Computed values

Compound, System, Method, Remark, Result
"Si0.5Ge0.5(100), with OH on each dimer's Si and H on its Ge, on alternate sides of the row", "etch step (*Ge)2(*GeH)Si(OH) + HF(g) → (*Ge)2SiF(OH) + *GeH2 (HF breaking the Si-Ge dimer bond), at the Si that starts bonded to O at 1.66, Ge at 2.39, Ge at 2.39 and Ge at 2.46 Å, whose 2.46 Å bond breaks, 1.22 nm² cell", transition-state theory on r²SCAN+rVV10, this method missed its lab check on barriers; one random arrangement of the alloy, log10 of the rate of passage through the TS in s⁻¹ per free site from the gas-phase reactant at 1 Torr and 25 °C -12.6; log10 of the rate of passage through the TS in s⁻¹ per free site from the gas-phase reactant at 1 Torr and 250 °C -5.9; log10 of the rate of passage through the TS in s⁻¹ per free site from the gas-phase reactant at 1 Torr and 600 °C -2.3; log10 of the rate constant in s⁻¹ for passage from the adsorbed state through the TS at 25 °C -12.4; log10 of the rate constant in s⁻¹ for passage from the adsorbed state through the TS at 250 °C -1.3; log10 of the rate constant in s⁻¹ for passage from the adsorbed state through the TS at 600 °C 4.6
"amorphous multicomponent oxide with In, Ga and Zn cations in a mole ratio of 2:3:1", "H atom (neighbours In at 1.91 Å (which has 6 O), In at 2.06 Å (6 O); nearest O at 2.55 and 2.59 Å) at an O vacancy holding one H (charge +1; as H on metal; the missing O was bonded to 3 In and 1 Ga; nearest metals In at 2.3 Å, In at 2.4 Å, Ga at 2.4 Å, In at 2.5 Å and Ga at 2.8 Å)", r2SCAN, "such values missed their lab check, which had only other elements; a learned potential made the glass", ²H quadrupole coupling C_Q (eQV_zz/h) 0.031 MHz; η (EFG) 0.64
non-crystalline HfO₂, "reaction Hf-O + H2S → Hf-SH + H-O of one molecule with one Hf-O bond, at one 2.08 Å bond picked for a low transition state and for a low product, with the attacked Hf bonded to 6 O, and the leaving O to 3 Hf at angles of 106° and 147° to the bond", rev-vdW-DF2 on r²SCAN+rVV10 geometries, the same calculation in r2SCAN+rVV10 missed its lab check on reaction energies; a learned potential made the glass; other bonds change too; the search is unsure in glasses with a metal; the attacked bond doesn't fully break, "ΔE_rxn (vs. free molecule + empty glass, negative = favourable) 0.22 eV"
a-InGaO (In:Ga = 2:1), "24 Ga atoms, defect-free, quenched sample 3", r²SCAN with semicore states, such values missed their lab check; a learned potential made the glass, mean absolute ⁷¹Ga quadrupolar coupling constant C_Q over all sites 20.4 MHz; mean absolute ⁷¹Ga C_Q of the 12 GaO4 sites 19.8 MHz; mean absolute ⁷¹Ga C_Q of the 10 GaO5 sites 22.7 MHz
reaction of HF(aq) with the low-k SiOCH model cluster Si(CH₃)(OH)₂-OSiH₃ that cleaves the Si–O bond, "1 further explicit water, etchant at 1 mol/L, associative path", ωB97M-V/C-PCM//B3LYP-D4, this method missed its lab check, maximum Gibbs energy rise from the reactants or any minimum to a later transition state at 25 °C 92.9 kJ mol⁻¹; log10 of the Eyring rate constant per bond (s⁻¹) at 25 °C and 1 M etchant -3.5
α-cristobalite SiO₂(101) surface with 4.9 single silanol groups per nm², "band of the Si-O stretch of OH bonded to Si (one mode per cell) at the reacting site after the step O-SiMe3* + MgCp2 → O-Mg(C5H5)* + Si(C5H5)Me3 (earlier: SiMe3(NMe2) binds at O-H and loses NMe2 as HNMe2), 1.6 nm² cell", r²SCAN+rVV10, not checked against measurements; the product may have lower forms, per-cell infrared absorption intensity for light polarized normal to the surface 68 km/mol
"α-In₂Se₃-type AlInSSe₂ monolayer, atomic planes Se/Al/S/In/Se from bottom to top", "the polar form is the one with its fourfold metal below, in a form with sixfold metals and the middle anion centred (AbCaB), on its own relaxed lattice", LDA, not checked against measurements, total energy referenced to the polar state 233.90 meV per 5-atom cell
the reactant complex of the gas-phase protolysis Sc(acac)3 + HCl → Sc(acac)2Cl + Hacac, "singlet; Hacac: acetylacetone (enol), acac: acetylacetonate", ωB97X-D3(BJ), -, H–O distance (bond formed in the reaction) 1.77 Å; H–O Mayer BO (bond made in the reaction) 0.06